crystal & case & method & remark & result \\
\hline
a free-standing (-111) film of 6 cation layers cut from monoclinic (P21/c) HfO2 & bare, doped with 2 Lu for Hf and 1 O vacancy per 44 Å² cell, dopants in the second cation layer & PBEsol on r2SCAN+rVV10 geometries & not checked against measurements; includes a move of the O vacancy to the surface & Lu solution energy with bixbyite Lu₂O₃ as source and monoclinic HfO₂ as sink 0.217 eV per Lu; doping-induced change in the vacuum level difference (dopant-side surface minus opposite surface) -0.75 eV \\
a free-standing (0001) film of 6 cation layers cut from hexagonal (P-3m1) La2O3 & indexed on a 3.9 × 3.9 × 6.1 Å cell, 2×2 cell, bare, doped with 1 Lu for La per 53 Å² cell, dopants in the outermost cation layer & r2SCAN on r2SCAN+rVV10 geometries & not checked against measurements & solution energy (taking up bixbyite Lu2O3 and giving off hexagonal La2O3) 1.129 eV per Lu; doping-induced change in the vacuum level difference (dopant-side surface minus opposite surface) -0.19 eV \\
polar o-phase (Pca21) Hf₀.₅Zr₀.₅O₂ (001) film with 6 layers of metal ions and vacuum on both sides & c polar axis, Hf and Zr ordered in alternate planes, 1×2 lateral cell, 2 pairs of OH⁻ (positive face) and H⁺ (negative face), 2 Lu at Hf sites plus 1 O vacancy per 53 Å² cell, dopants in the surface cation layer of the positive face & LDA on r2SCAN+rVV10 geometries & not checked against measurements; includes a lasting rearrangement of the host & Lu solution energy with bixbyite Lu₂O₃ as source and monoclinic HfO₂ as sink -0.078 eV per Lu \\